DFT results

- tetragonal Ca₄SiO₂ (space group I4/mmm): r2SCAN theoretical density 2.73 g/cm^3, formation energy ΔEcp relative to the most competing phases 54 meV atom⁻¹, E_coh 4.71 eV atom⁻¹, DOS(EF) 0.14 per eV per atom
- orthorhombic Ir₂Sc₆B (space group Immm): r2SCAN theoretical density 6.52 g/cm^3, formation energy ΔEcp relative to the most competing phases 209 meV atom⁻¹, E_coh 5.52 eV atom⁻¹, DOS(EF) 0.63 per eV per atom
- CsCl-type CoSi (space group Pm-3m): r²SCAN+rVV10 theoretical density 6.89 g/cm^3, E_coh 5.25 eV atom⁻¹, DOS(EF) 0.306 per eV per atom; vs measured: CoSi (P213): density 6.582 g/cm³ (X-ray)
- rhombohedral RbSbO₃ (space group R-3): r2SCAN theoretical density 5.10 g/cm^3, formation energy ΔEcp relative to the most competing phases -48 meV atom⁻¹, E_coh 4.10 eV atom⁻¹
- MnCoAs (space group P-62m): r2SCAN theoretical density 7.95 g/cm^3, formation energy ΔEcp relative to the most competing phases 50 meV atom⁻¹, E_coh 3.89 eV atom⁻¹, DOS(EF) 0.47 per eV per atom
- monoclinic In₃SbS₄ (space group C2/m): r²SCAN+rVV10 theoretical density 4.70 g/cm^3, formation energy ΔEcp relative to the most competing phases 44 meV atom⁻¹, E_coh 3.50 eV atom⁻¹
- monoclinic OsCrSr₂O₆ (space group C2/m): r²SCAN+U theoretical density 6.94 g/cm^3, formation energy ΔEcp relative to the most competing phases 21 meV atom⁻¹
- triclinic NiGe₂O₅ (space group P-1): r²SCAN+U theoretical density 5.64 g/cm^3, formation energy ΔEcp relative to the most competing phases 47 meV atom⁻¹
- tetragonal BiInNb₃ (space group P4/nmm): r²SCAN+rVV10 theoretical density 9.34 g/cm^3, formation energy ΔEcp relative to the most competing phases 38 meV atom⁻¹, E_coh 5.16 eV atom⁻¹, DOS(EF) 0.62 per eV per atom
- tetragonal InSc₂Ba₃LiAs₂O₅ (space group I-4m2): r2SCAN theoretical density 5.49 g/cm^3, formation energy ΔEcp relative to the most competing phases -17 meV atom⁻¹, E_coh 5.32 eV atom⁻¹
- tetragonal Al₅Au₄MgSm (space group I-4m2): PBEsol theoretical density 8.63 g/cm^3, formation energy ΔEcp relative to the most competing phases 34 meV atom⁻¹, DOS(EF) 0.35 per eV per atom
- orthorhombic Sb₂Se₂S (space group Pnma): r²SCAN+rVV10 theoretical density 5.34 g/cm^3, formation energy ΔEcp relative to the most competing phases 7 meV atom⁻¹, E_coh 3.11 eV atom⁻¹
- SrBiCoSbO6 (space group P-1): r²SCAN+U theoretical density 7.47 g/cm^3, formation energy ΔEcp relative to the most competing phases 24 meV atom⁻¹
- tetragonal ZnCo (space group P4/mmm): r2SCAN theoretical density 8.56 g/cm^3, formation energy ΔEcp relative to the most competing phases 71 meV atom⁻¹, E_coh 3.09 eV atom⁻¹, DOS(EF) 0.59 per eV per atom
- monoclinic Cu₂GeO₅ (space group Pm): r2SCAN theoretical density 5.18 g/cm^3, formation energy ΔEcp relative to the most competing phases 35 meV atom⁻¹, E_coh 4.27 eV atom⁻¹
- spinel cadmium chromium sulfide: r2SCAN theoretical density 4.21 g/cm^3, formation energy ΔEcp relative to the most competing phases -38 meV atom⁻¹, E_coh 3.85 eV atom⁻¹; vs measured: density 4.26 g/cm³ (spinel, X-ray)
- tetragonal CdPd (space group P4/mmm): r²SCAN+rVV10 theoretical density 10.93 g/cm^3, formation energy ΔEcp relative to the most competing phases -60 meV atom⁻¹, E_coh 3.36 eV atom⁻¹, DOS(EF) 0.23 per eV per atom
- trigonal ScC₃Bi₄ (space group P3m1): r²SCAN+rVV10 theoretical density 8.13 g/cm^3, formation energy ΔEcp relative to the most competing phases 110 meV atom⁻¹, E_coh 4.80 eV atom⁻¹, DOS(EF) 0.36 per eV per atom
- Sr2B (space group P63/mmc): r2SCAN theoretical density 2.68 g/cm^3, E_coh 3.29 eV atom⁻¹, DOS(EF) 0.80 per eV per atom
- La2WO5(O2) (space group P3): r²SCAN+rVV10 theoretical density 7.06 g/cm^3, formation energy ΔEcp relative to the most competing phases 57 meV atom⁻¹, E_coh 6.62 eV atom⁻¹
- monoclinic SrSb₂Te₄ (space group C2/m): r2SCAN theoretical density 5.32 g/cm^3, formation energy ΔEcp relative to the most competing phases 52 meV atom⁻¹, E_coh 2.90 eV atom⁻¹
- ZnSnS (space group P-3m1): r²SCAN+rVV10 theoretical density 4.73 g/cm^3, formation energy ΔEcp relative to the most competing phases 308 meV atom⁻¹, E_coh 3.08 eV atom⁻¹, DOS(EF) 0.19 per eV per atom
- tetragonal Rb₃KB₄F₁₆ (space group P-4m2): r2SCAN theoretical density 3.08 g/cm^3, formation energy ΔEcp relative to the most competing phases 7 meV atom⁻¹, E_coh 4.99 eV atom⁻¹
- K6MgSi8 (space group Pa-3): r2SCAN theoretical density 1.59 g/cm^3, formation energy ΔEcp relative to the most competing phases 30 meV atom⁻¹, E_coh 3.05 eV atom⁻¹
- orthorhombic InZn₃Si (space group Amm2), no spin: r2SCAN theoretical density 6.22 g/cm^3, E_coh 2.23 eV atom⁻¹, DOS(EF) 0.309 per eV per atom
- tetragonal MoHfO₅ (space group P4/n): r²SCAN+rVV10 theoretical density 5.94 g/cm^3, formation energy ΔEcp relative to the most competing phases 88 meV atom⁻¹, E_coh 6.61 eV atom⁻¹
- monoclinic Mo₂WMgSe₆ (space group C2/m): r²SCAN+rVV10 theoretical density 7.13 g/cm^3, formation energy ΔEcp relative to the most competing phases 101 meV atom⁻¹, E_coh 4.58 eV atom⁻¹
- K4Mg2OsNbO6F6 (space group I4/mmm): r²SCAN+rVV10 theoretical density 4.65 g/cm^3, formation energy ΔEcp relative to the most competing phases 60 meV atom⁻¹, E_coh 5.09 eV atom⁻¹
- trigonal Co₅Cu₂O₈ (space group P-3m1): r²SCAN+U theoretical density 5.89 g/cm^3, DOS(EF) 0.108 per eV per atom
- rhombohedral IrFe₃Y₂ (space group R-3m): r2SCAN theoretical density 8.68 g/cm^3, formation energy ΔEcp relative to the most competing phases 49 meV atom⁻¹, E_coh 5.23 eV atom⁻¹, DOS(EF) 0.40 per eV per atom
- chalcopyrite BeSiAs₂ (space group I-42d): r2SCAN theoretical density 4.09 g/cm^3, formation energy ΔEcp relative to the most competing phases -116 meV atom⁻¹, E_coh 3.84 eV atom⁻¹
- orthorhombic Nb₅Sr₅O₁₇ (space group Pnnm): r2SCAN theoretical density 5.26 g/cm^3, formation energy ΔEcp relative to the most competing phases -2 meV atom⁻¹, E_coh 6.50 eV atom⁻¹, DOS(EF) 0.14 per eV per atom